Computed values

orthorhombic O9 Te1 W2 (space group Cmmm, No. 65), at p = 2.5 GPa by PBE => V/N 15 Å³/atom